{"compound": "In12SnBi3", "space_group": "P4/mmm", "method": "PBEsol", "lattice constant a [Å]": 4.555, "lattice constant c [Å]": 20.81}
{"compound": "N2S3Cl2", "system": "atomically thin sheet", "method": "r2SCAN", "lattice constant a [Å]": 5.490, "lattice constant b [Å]": 6.460, "height between the outermost atoms [Å]": 2.749}
{"compound": "Na2Ga2O2SSe", "space_group": "Pm", "system": "Sr at the Na position (4-fold site), substituted fraction x = 1/8", "method": "r2SCAN", "lattice constant a [Å]": 5.709, "lattice constant b [Å]": 3.837, "lattice constant c [Å]": 7.247, "mean distance from the doped site to its 2 nearest neighbours [Å]": 2.462, "change in volume per atom [%]": 3.824}
{"compound": "Co3Ni4Al7", "space_group": "Pm", "method": "r2SCAN", "lattice constant a [Å]": 6.378, "lattice constant b [Å]": 2.825, "lattice constant c [Å]": 9.063}
{"compound": "TaMo3Se6Te2", "space_group": "P1", "method": "r2SCAN+rVV10", "lattice constant a [Å]": 3.403, "lattice constant b [Å]": 5.891, "lattice constant c [Å]": 13.73}
{"compound": "Ti2CrIr", "space_group": "Fm-3m", "method": "PBEsol", "lattice constant a [Å]": 6.062}
{"compound": "W2B", "space_group": "I4/mcm", "system": "Re at the W position, substituted fraction x = 1/16", "method": "r2SCAN", "lattice constant a [Å]": 5.560, "lattice constant c [Å]": 4.742, "mean distance from the doped site to its 15 nearest neighbours [Å]": 2.752, "change in volume per atom [%]": -0.398}
{"compound": "Ta2Co", "space_group": "I4/mcm", "system": "Bi at the Ta position, substituted fraction x = 1/16", "method": "r2SCAN", "lattice constant a [Å]": 6.115, "lattice constant c [Å]": 4.988, "mean distance from the doped site to its 15 nearest neighbours [Å]": 3.041, "change in volume per atom [%]": 1.622}
{"compound": "GaAl5PAs5", "space_group": "Pmm2", "method": "r2SCAN", "lattice constant a [Å]": 3.989, "lattice constant b [Å]": 3.991, "lattice constant c [Å]": 16.92}
{"compound": "Zr4RuN2", "space_group": "Cmcm", "system": "Ti substituting for Zr (next to 2 N and 2 Ru), 1 in 16", "method": "r2SCAN", "lattice constant a [Å]": 3.283, "lattice constant b [Å]": 11.14, "lattice constant c [Å]": 11.75, "mean distance from the doped site to its 4 nearest neighbours [Å]": 2.400, "change in volume per atom [%]": -1.210}
{"compound": "Sr4RhAg2", "space_group": "C2/m", "method": "r2SCAN", "lattice constant a [Å]": 15.99, "lattice constant b [Å]": 4.602, "lattice constant c [Å]": 6.590, "density [g/cm³]": 4.711, "mean distance to the nearest neighbour [Å]": 2.928, "β of the conventional cell [°]": 103.4}
{"compound": "In7AlP2Sb6", "space_group": "Pm", "system": "Sn at the P position (next to 4 In), substituted fraction x = 1/4", "method": "r2SCAN", "lattice constant a [Å]": 9.028, "lattice constant b [Å]": 4.484, "lattice constant c [Å]": 12.84, "mean distance from the doped site to its 4 nearest neighbours [Å]": 2.795, "change in volume per atom [%]": 1.676}